Calculated properties

| Crystal | Space group | System | Theory | Smallest eigenvalue of the on-site force-constant matrix of Ga [eV/Å²] | Ga self-force constant in the principal direction of intermediate stiffness [eV/Å²] | on-site spring constant k$_{max}$ of gallium in the direction of greatest stiffness [eV/Å²] |
|---|---|---|---|---|---|---|
| indium gallium zinc oxide | R3m | chemically ordered configuration | HSE06 | 17.0 | 20.2 | 20.2 |